B9C19K3N4 in P-6m2
functional: r²SCAN
theoretical density: 1.71 g/cc
formation energy with respect to competing phases: 79 meV per atom
cohesive energy: 6.69 eV per atom
density of states at the Fermi level: 0.12 per eV per atom